Calculated properties

[one-shot HSE06 on r2SCAN+rVV10 orbitals and geometries] a free-standing (100) film of 6 cation layers cut from brookite (Pbca) TiO2, indexed on a 9.2 × 5.4 × 5.1 Å cell, at +2% biaxial strain, bare (remark: not checked against measurements; these methods wrongly put other TiO2 phases below rutile): energy relative to the bulk rutile (P42/mnm) phase without strain = 226.6 meV per cation, energy of the equally strained crystal that it was cut from relative to the bulk rutile (P42/mnm) phase without strain = -15.3 meV per cation